DFT results

Within r2SCAN meta-GGA, an O atom (neighbours Zn at 1.98 Å (which has 4 O), In at 2.12 Å (4 O), In at 2.12 Å (6 O), In at 2.35 Å (5 O); 3.92 Å from the defect) at interstitial H (charge -1; as H on metal; nearest metals In at 1.8 Å, In at 1.9 Å, Zn at 2.2 Å, Zn at 2.9 Å and Zn at 3.2 Å) in amorphous In-Ga-Zn oxide (In:Ga:Zn = 1:1:2) (remark: such values missed their lab check; a learned potential made the glass; usually not the lowest form at this charge; includes a lasting rearrangement of the glass; the sign means little, as η is near 1) is found to have a nuclear quadrupole coupling constant C_Q of ¹⁷O of 2.62 MHz and an electric-field-gradient (EFG) asymmetry η of 0.98.
An O atom (bonded to 1 In and 2 Ga; 2.96 Å from the defect) at an O vacancy (charge 0; the missing O was bonded to 3 Ga; nearest metals Ga at 1.5 Å, Ga at 1.7 Å, Ga at 2.5 Å, In at 3.0 Å and Ga at 3.3 Å) in amorphous In-Ga oxide (In:Ga = 1:1) was studied in HSE06 on r²SCAN geometries (remark: such values missed their lab check; a learned potential made the glass), where its nuclear quadrupole coupling constant C_Q of ¹⁷O equals 6.01 MHz.
An O atom (bonded to 2 Ga and 1 Zn; 3.51 Å from the defect) at interstitial H (charge +1; as a hydroxyl; nearest metals Zn at 2.3 Å, Zn at 2.4 Å, Zn at 2.5 Å, Zn at 2.8 Å and Zn at 3.2 Å) in amorphous gallium-zinc oxide (1:1 Ga:Zn) was studied in LAK on r²SCAN geometries (remark: such values missed their lab check; a learned potential made the glass), where its nuclear quadrupole coupling constant C_Q of ¹⁷O equals 5.30 MHz.
An O atom (bonded to 2 In and 2 Ga; 3.79 Å from the defect) at interstitial H (charge -1; as a hydroxyl; nearest metals Ga at 2.4 Å, Ga at 2.5 Å, Ga at 2.9 Å, In at 3.1 Å and Ga at 3.3 Å) in amorphous mixed oxide of indium, gallium and zinc in the atomic proportions 1:4:1 was studied in r2SCAN meta-GGA (remark: such values missed their lab check; a learned potential made the glass; metals trap two of the electrons, and in HSE06 such forms are almost never as stable as charge +1), where its nuclear quadrupole coupling constant C_Q of ¹⁷O equals -2.14 MHz and its electric-field-gradient (EFG) asymmetry η equals 0.57.
Within LAK on r²SCAN geometries, an O atom (bonded to 2 In, 1 Ga and 1 Zn; 3.92 Å from the defect) at interstitial H (charge +1; as a hydroxyl; nearest metals In at 2.5 Å, Zn at 2.7 Å, In at 2.8 Å, Ga at 2.9 Å and In at 3.1 Å) in amorphous In-Ga-Zn oxide (In:Ga:Zn = 2:1:2) (remark: such values missed their lab check; a learned potential made the glass; the sign means little, as η is near 1) is found to have a nuclear quadrupole coupling constant C_Q of ¹⁷O of 2.81 MHz.
An O atom (bonded to 1 In, 1 Ga and 1 Zn; 2.63 Å from the defect) at an O vacancy holding one H (charge -1; as H on metal; the missing O was bonded to 1 In, 1 Ga and 2 Zn; nearest metals Zn at 1.4 Å, Ga at 1.6 Å, Zn at 2.3 Å, In at 2.4 Å and Ga at 3.4 Å) in amorphous mixed oxide of indium, gallium and zinc in the atomic proportions 1:3:2 was studied in LAK on r²SCAN geometries (remark: such values missed their lab check; a learned potential made the glass; it may ionize in a larger cell; metals trap two of the electrons, and in HSE06 such forms are almost never as stable as charge +1), where its nuclear quadrupole coupling constant C_Q of ¹⁷O equals 5.28 MHz.
Within r²SCAN with semicore states, an O atom (bonded to 2 In and 1 Zn at 1.92 to 2.08 Å) in amorphous In-Ga-Zn oxide (In:Ga:Zn = 2:1:3) (defect-free, quenched sample 2) (remark: such values missed their lab check; a learned potential made the glass) is found to have a nuclear quadrupole coupling constant C_Q of ¹⁷O of 5.06 MHz.
An O atom (bonded to 1 In and 2 Ga; to 2 In and 1 Ga without the defect; 1.63 Å from the defect) at interstitial H (charge -1; as a hydroxyl; nearest metals Ga at 2.2 Å, In at 2.5 Å, Zn at 2.6 Å, Ga at 2.7 Å and Ga at 2.8 Å) in amorphous InGaZnO4 (cooled at 3 K/ps) was studied in r2SCAN meta-GGA (remark: such values missed their lab check; a learned potential made the glass; it may ionize in a larger cell; metals trap two of the electrons, and in HSE06 such forms are almost never as stable as charge +1; includes a lasting rearrangement of the glass), where its nuclear quadrupole coupling constant C_Q of ¹⁷O equals -3.97 MHz and its electric-field-gradient (EFG) asymmetry η equals 0.84.
Within r2SCAN meta-GGA, an O atom (bonded to 1 In, 1 Ga and 1 Zn at 1.80 to 2.17 Å) in amorphous mixed oxide of indium, gallium and zinc in the atomic proportions 2:1:1 (quenched sample no. 3, free of defects) (remark: such values missed their lab check; a learned potential made the glass) is found to have a nuclear quadrupole coupling constant C_Q of ¹⁷O of 3.85 MHz and an electric-field-gradient (EFG) asymmetry η of 0.33.
An O atom (bonded to 3 In and 1 Zn at 2.06 to 2.23 Å) in amorphous mixed oxide of indium, gallium and zinc in the atomic proportions 5:1:6 (quenched sample no. 1, free of defects) was studied in r2SCAN meta-GGA (remark: such values missed their lab check; a learned potential made the glass), where its nuclear quadrupole coupling constant C_Q of ¹⁷O equals 2.34 MHz and its electric-field-gradient (EFG) asymmetry η equals 0.74.
An O atom (bonded to 3 Ga; 3.19 Å from the defect) at an O vacancy (charge 0; the missing O was bonded to 1 In, 1 Ga and 1 Zn; nearest metals Ga at 1.4 Å, Zn at 1.5 Å, In at 2.8 Å, Ga at 3.3 Å and Zn at 3.5 Å) in amorphous In-Ga-Zn oxide (In:Ga:Zn = 1:1:4) was studied in r2SCAN meta-GGA (remark: such values missed their lab check; a learned potential made the glass), where its nuclear quadrupole coupling constant C_Q of ¹⁷O equals 4.84 MHz and its electric-field-gradient (EFG) asymmetry η equals 0.20.
Within HSE06 on r²SCAN geometries, an O atom (bonded to 3 Ga and 1 Zn; 3.21 Å from the defect) at an O vacancy (charge 0; the missing O was bonded to 2 Ga and 2 Zn; nearest metals Ga at 1.4 Å, Ga at 1.6 Å, Zn at 2.1 Å, Zn at 2.6 Å and Ga at 3.4 Å) in amorphous Ga-Zn oxide (Ga:Zn = 2:1) (remark: such values missed their lab check; a learned potential made the glass) is found to have a nuclear quadrupole coupling constant C_Q of ¹⁷O of -3.51 MHz.